Simulation summary

HSE predicts that WPtRh in P4/nmm (using the WPtCu cell parameters) (remark: without LO-TO splitting) has a highest-frequency Γ mode without LO–TO splitting of 281 cm^-1.